Calculated properties

Formula, Space group, Theory, Result
MnSb2F12, "P-1, triclinic", r2SCAN+U+rVV10, elastic stiffness C11 40.0 GPa; elastic stiffness C12 13.1 GPa; elastic stiffness C13 14.4 GPa; elastic stiffness C22 54.7 GPa; elastic stiffness C23 20.6 GPa; elastic stiffness C33 41.6 GPa
ZrMn6Sn4Ge2, "P6/mmm, hexagonal", DFT (r2SCAN), zirconium 4d occupation number per atom 3.2; centroid of the occupied Zr 4d PDOS (EF = 0) -2.05 eV; manganese 3d occupation number per atom 5.8; centroid of the occupied Mn 3d PDOS (EF = 0) -2.44 eV; tin 5s occupation number per atom 1.5; centroid of the occupied Sn 5s PDOS (EF = 0) -7.58 eV